{"compound": "sixth transition state in the aqueous cleavage of the Si-N bond of Si(NH2)2F-N(SiH3)2 (a cluster model of silicon nitride) by H3PO4", "system": "3 further explicit waters, etchant at 1 mol/L, associative path; at this point: Si-N breaks", "method": "ωB97M-V/SMD//B3LYP-D4", "Wiberg bond order between the central Si and the leaving N": 0.12, "net atomic charge of the silicon centre from intrinsic atomic orbitals [e]": 1.87, "IAO charge on the leaving N [e]": -1.16}